Calculated properties

* O adatom on Ru(0001) with a preadsorbed N,N′-dimethylacetamidinate coverage of 1.9 nm⁻², 1.59 nm² cell, Me-amd: N,N'-dimethylacetamidinate: rev-vdW-DF2 (remark: this method missed its lab check on clean surfaces; the clean surface's cell may differ in width) ΔE_ads relative to the clean surface (positive = weaker adsorption) 0.01 eV
* sapphire (aluminum(III) oxide), interstitial platinum atom, total magnetization (μB): 1 for q = +3, 0 for q = +2: HISS (remark: the same atoms are lower as another defect) ΔQ (+3/+2) 2.06 amu^½ Å, peak atomic displacement for the +3/+2 charge-state pair 0.20 Å
* cubic Y2O3 (Ia-3), interstitial H, net spin 1 μB at charge 0 and 0 μB at charge -1, in a metastable form at charge 0: HISS (remark: one charge is never the lowest (negative U); such values missed their lab check) E(q = 0, Req of q = -1) − E(q = 0, Req of q = 0) 1.49 eV, SHR in charge state 0, from the geometry of charge state -1 41, 1D effective phonon energy ħΩ, charge 0, 0/-1 CCD 33 meV, E(q = -1, Req of q = 0) − E(q = -1, Req of q = -1) 1.68 eV, SHR in charge state -1, from the geometry of charge state 0 44, 1D effective phonon energy ħΩ, charge -1, 0/-1 CCD 35 meV
* reaction 5/2 HfSi(s) + SiHCl3(g) → 7/4 HfSi2(s) + 3/4 HfCl4(g) + 1/2 H2(g): RPBE//rev-vdW-DF2 (remark: this method missed its lab check, putting depositions too far uphill) ZPE-uncorrected reaction energy (electronic energies only) -0.88 eV, ΔrG at 200 °C, pi = 1 bar for every gas -1.08 eV, ΔrG at 300 °C, pi = 1 bar for every gas -1.11 eV, ΔrG at 400 °C, pi = 1 bar for every gas -1.15 eV
* Pd at an Zr site in a-Zr41Si11N48, mean across local environments, one per site: DFT (r2SCAN) (remark: not checked against measurements; a learned potential made the glass; other atoms move most in some hops; some hops don't start from their lowest state; sites were chosen for an easy hop of the host's atom) Em into a neighbouring V_Zr 0.65 eV
* pristine Ir(111), surface Ir atom (bonded to 9 Ir, and to Mo of the adsorbate; 0.2 Å above the adsorbate-free surface's top heavy atom; one of 2 alike) beside the adsorbed product of the step MoCl4* → MoCl3* + Cl* (earlier: MoCl5 dissociates at its bond to Cl), adsorbed at a surface density of 0.98 × 10¹⁴ per cm²: r2SCAN on r2SCAN+rVV10 geometries (remark: the product may have lower forms) Bader effective charge of iridium in the ground state -0.23 e, Bader charge on Ir in the core-hole state, including the charge of the hole -0.38 e
* OH-terminated α-cristobalite SiO2(101) with 4.9 OH nm⁻² as single silanols, reaction Si-O-H* + SiCl4 → Si-O-SiCl3* + HCl (next cycle's ligand exchange; following O-H* + SiCl4 → O-SiCl3* + HCl and then O-SiCl3* + H2O → O-SiCl2(OH)* + HCl and then O-SiCl2(OH)* + H2O → O-SiCl(OH)2* + HCl and then O-SiCl(OH)2* + H2O → O-Si(OH)3* + HCl; the grafted Si is bonded to one O of the surface), simulation box cross-sectional area: 1.63 nm2: r2SCAN+rVV10 energy of the slab's highest occupied state with respect to vacuum prior to reaction -7.95 eV, vacuum-referenced LUMO level of the slab prior to the reaction -1.39 eV, change in outward dipole moment per cell from the initial surface to the transition state -0.87 e Å
* sinoite (disilicon dinitride oxide), Ag_i migration, path: the lowest for long-range travel along one line, charge +1: DFT (r2SCAN) (remark: not checked against measurements) Em(ΔV/V0 = -1.5%, hydrostatic strain) 0.737 eV, Em(ΔV/V0 = +1.5%, hydrostatic strain) 0.599 eV, Em at -2% biaxial (001) in-plane strain 0.859 eV, Em at +2% biaxial (001) in-plane strain 0.518 eV, migration energy at -1% strain under uniaxial stress along [100] 0.661 eV, migration energy at +1% strain under uniaxial stress along [100] 0.674 eV
* the reaction CH3OH* + Cl* → CH3O* + HCl* on Rh(211) precovered with 5.6 Cl per nm², 1.07 nm² cell: rev-vdW-DF2 (remark: this method missed its lab check on clean surfaces' barriers; the clean surface's value is doubtful) coverage-induced shift of the transition-state energy from its clean-surface value, both relative to the gas phase 0.77 eV
* an O vacancy with added 2 H near the interface of Al2O3 on Ge(001), 0.4 Å into the amorphous Al2O3 from interface 1, the upper (001) face of Ge against Al2O3: TASK (remark: one site in one model; one charge is only metastable; includes a wider rearrangement of the stack; its rebonding leaves an atom further out short of a bond; the same calculation in HSE06 missed its lab check) trap energy ET − EV for the +2/+1 transition, referenced to the Ge valence band -0.11 eV
* non-crystalline In–Ga–Zn oxide with [In]:[Ga]:[Zn] = 4:2:3, O atom (bonded to 1 In, 1 Ga and 1 Zn; 3.24 Å from the defect) at an O vacancy with one H 2.7 Å away (charge -1; as H on metal; the missing O was bonded to 1 In, 1 Ga and 1 Zn; the metals nearest to the vacant site are Zn at 1.8 Å, In at 1.8 Å, In at 2.8 Å, In at 2.9 Å and Ga at 3.1 Å): HSE06 on r2SCAN geometries (remark: such values missed their lab check; a learned potential made the glass; metals trap two of the electrons, and in HSE06 such forms are almost never as stable as charge +1) ¹⁷O C_Q 4.15 MHz
* amorphous Ga-Zn-O with Ga:Zn = 1:2, O atom (bonded to 2 Ga and 1 Zn; to 2 Ga and 2 Zn without the defect; 2.97 Å from the defect) at an O vacancy holding one H (charge -1; as H on metal; the missing O was bonded to 1 Ga and 3 Zn; nearest metals Ga at 1.7 Å, Zn at 1.9 Å, Zn at 2.1 Å, Zn at 2.3 Å and Ga at 3.5 Å): DFT (r2SCAN) (remark: such values missed their lab check; a learned potential made the glass; metals trap two of the electrons, and in HSE06 such forms are almost never as stable as charge +1) ¹⁷O C_Q 3.87 MHz, asymmetry parameter η of the electric field gradient tensor 0.78
* an O vacancy near the interface of orthorhombic HfO2(100) on amorphous Al2O3, 1.0 Å into the amorphous Al2O3 from interface 2, at a site bonded to 2 Al + 1 Hf: hybrid DFT (HSE06) (remark: one site in one model; a lower structure may be missing; this method missed its lab check) CTL (+2/+1) relative to the o-HfO2 VBM 3.43 eV, (+2/+1) transition level below the conduction band minimum of orthorhombic HfO2 2.60 eV, +2/+1 CTL referenced to the VBM of amorphous Al2O3 2.97 eV, (+2/+1) charge transition level below the CBM of amorphous Al2O3 2.47 eV
* the aqueous cleavage of the Si-O bond of Si(OH)2F-OSi(OH)3 (a cluster model of SiO2) by F⁻, 6 further explicit waters, etchant at 1 mol/L, associative path: ωB97M-V/SMD//B3LYP-D4 (remark: this method missed its lab check) electronic energy of the reactant complex relative to the isolated reactants -91.3 kJ/mol, electronic energy change from the separated reactants to the first transition state (forming the Si-F bond) -70.8 kJ/mol, electronic energy change on forming the intermediate adduct from the isolated reactants -102.5 kJ/mol, electronic energy of the second transition state (Si–O bond breaking) with respect to the isolated reactants -38.3 kJ/mol, electronic energy of the post-reaction complex with respect to the separated reactants -94.3 kJ/mol
* amorphous Ga-Zn-O with Ga:Zn = 5:1, Ga atom (with a share of the trapped electrons; neighbours O at 1.87, 1.97 and 2.02 Å; nearest metal Ga at 2.54 Å; 1.38 Å from the defect) at an O vacancy holding one H (charge -1; as H on metal; the missing O was bonded to 2 Ga and 1 Zn; nearest metals Ga at 1.4 Å, Ga at 1.8 Å, Zn at 2.8 Å, Ga at 3.2 Å and Ga at 3.3 Å): LAK on r2SCAN geometries (remark: such values missed their lab check; a learned potential made the glass; metals trap two of the electrons) ⁷¹Ga quadrupole coupling C_Q (eQV_zz/h) -26.2 MHz, asymmetry parameter η of the electric field gradient tensor 0.63
* non-crystalline GeSe, reaction Ge-Ge + NH3 → Ge-NH2 + H-Ge of one molecule with one Ge-Ge bond, at one 2.5 Å bond picked for a low transition state, with the attacked Ge bonded to 4 Ge, and the leaving Ge to 3 Se and 1 Ge at angles of 92°, 93° and 148° to the bond: rev-vdW-DF2 on r2SCAN+rVV10 geometries (remark: not checked against measurements; a learned potential made the glass) relative energy ΔE of the reactant complex (free gas + empty glass = 0) 0.46 eV
* Si3N4 (amorphous, rearranged, with NH2 and NH), one impact of a neutral 25 eV He atom, along the surface normal, aiming point 0.1 Å from the uppermost Si atom, trajectory missing H 0.7 Å above the top by 0.60 Å and N at the top by 0.66 Å, 0 K slab, depth d > 0 below the host's highest atom, d < 0 above it: r2SCAN molecular dynamics (remark: one trajectory, not a mean; a learned potential made the glass) projectile depth in the 10.8 fs snapshot -0.43 Å, projectile depth in the 13.3 fs snapshot -0.14 Å, projectile depth in the 23.3 fs snapshot 0.04 Å, projectile depth in the 32.9 fs snapshot -0.29 Å, projectile depth in the 44.9 fs snapshot -0.75 Å, projectile depth in the 54.5 fs snapshot -1.15 Å
* non-crystalline In–Ga–Zn oxide with [In]:[Ga]:[Zn] = 1:4:1, Zn atom (bonded to 5 O; 2.80 Å from the defect) at interstitial H (charge -1; as H on metal; nearest metals Ga at 1.6 Å, Ga at 1.8 Å, Zn at 2.8 Å, Ga at 3.1 Å and In at 3.2 Å): LAK on r2SCAN geometries (remark: such values missed their lab check; a learned potential made the glass; usually not the lowest form at this charge) C_Q (e²qQ/h) of ⁶⁷Zn 14.9 MHz
* zinc-blende gallium monophosphide (F-43m), molybdenum replacing gallium, minimum-energy configuration at every charge state: DFT (r2SCAN) (remark: not checked against measurements) relaxation volume in charge state -1 with the Fermi level at the valence band maximum 0.9 Å³, relaxation volume ΔV_rel of the -1 charge state, Fermi energy at the conduction band edge 3.9 Å³, biaxial strain coefficient of the formation energy ((001) plane, tensile strain positive) in charge state -1, Fermi energy at the valence-band maximum -6 meV/%, dE_f/dε (uniaxial stress ∥ [110], tensile ε > 0, q = -1, EF = E_VBM) -3 meV/%
* (01-12) surface of α-AlF3 at its hexacoordinate site, ligand transfer F* + Sn(acac)2 → acac* + SnF(acac), which hands acac to a top Al atom (originally bonded to 6 F), periodic surface cell, 1.92 nm² in area: rev-vdW-DF2//r2SCAN+rVV10 (remark: not checked against measurements; the product has a lower form) reaction energy from the separated reactants to the separated products -0.87 eV, product desorption energy 2.42 eV
* layered hexagonal (held flat) AlN with Ga on 16.7% of the cation sites and La on 16.7% of the cation sites, stress-free, one quasi-random Al32Ga8La8N48 cell: DFT (LDA) (remark: not checked against measurements) unit-cell parameter a 3.443 Å, c lattice parameter 4.439 Å
* IrSi (Pnma), free-standing 1.05 nm diameter [010] nanowire, 20 atoms per repeat, as Ir10Si10: DFT (r2SCAN) (remark: magnetic here, unlike the bulk, perhaps spuriously; functionals differ widely on its moments; its moments gain little, and may vanish with more k-points) largest local magnetic moment on any atom 0.22 μB, lowest site magnetic moment (largest moment taken as positive) -0.04 μB, net total of the atom-resolved magnetic moments (20-atom cell) 0.59 μB
* SiHCl3 adsorbed on Ni-terminated δ-Ni2Si(100) (axes b < a < c) precovered with 22.9 Ni per nm², slab area 1.05 × 10⁻¹⁴ cm² per cell: RPBE//rev-vdW-DF2 (remark: the same calculation in rev-vdW-DF2 missed its lab check on clean surfaces; an adsorbed state may be short-lived; it may split as it lands) adsorption energy, with more negative values meaning stronger binding -0.02 eV
* monoclinic HfO2 (P21/c), Ba on Hf's site next to F on O's site, on the O site with 3 Hf neighbours at a mean 2.08 Å, net spin 1 μB at charge +2 and 0 μB at charge +1: DD-r2SCAN (remark: the host also self-traps holes; from an extrapolated curve; such barriers missed their lab check, and real ones can be far lower) ΔEb for hole capture, q = +1 (classical, from potential energy curves along the configuration coordinate) 0.01 eV, non-radiative hole-capture barrier by Marcus theory, starting from charge state +1 0.03 eV